| formula | system | functional | remark | transition level above valence band of amorphous ZrO2 (+4/0) [eV] |
|---|---|---|---|---|
| V_O with 2 added H near the a-ZrO2/a-Al2O3 interface | within non-crystalline Al2O3, 0.1 Å from interface no. 1 | TASK | one site in one model; the passivant doesn't stay bonded at the defect; the defect moves or rebonds away from this site; its depth differs with its charge; the same calculation in HSE06 missed its lab check | 2.88 |